Simulation summary

Sr<sub>2</sub>PbNbO<sub>6</sub> [P4/mmm, #123] | rSCAN | calculated band gap 0.00 eV
Ag [I4/mmm, #139] | DFT (r2SCAN) | density of states within about 0.2 eV of the Fermi level 0.259 states/eV per atom | mean Fermi velocity 14.82 10⁵ m/s